DFT results

| crystal | case | method | remark | energy relative to the bulk rutile (P42/mnm) phase and free H2O at 0 K [meV per cation] | energy of the crystal that it was cut from relative to the bulk rutile (P42/mnm) phase [meV per cation] |
|---|---|---|---|---|---|
| free-standing brookite TiO₂(111) slab with 4 cation layers | indexed on a 9.2 × 5.4 × 5.1 Å cell, with 7 H2O taken up on each face per 74 Å² cell | one-shot HSE06 on r2SCAN+rVV10 orbitals and geometries | not checked against measurements; these methods wrongly put other TiO2 phases below rutile | -138.5 | -42.7 |